DFT results

Task: estimate the ωB97M-V//ωB97X-D3(BJ) result for the gas-phase DEA reaction MoBr2(CO)3 + e⁻ → MoBr(CO)3 + Br⁻ (remark: not checked against measurements; a ground state's spin is unsure).
Answer: thermodynamic threshold (T = 0 K) -0.76 eV